Simulation summary

| Formula | Space group | Method | Elastic shear modulus [GPa] | Modulus of elasticity in tension [GPa] |
|---|---|---|---|---|
| rhodium telluride (Rh₂Te₃) | R3̄c, rhombohedral | r²SCAN | 45 | 118 |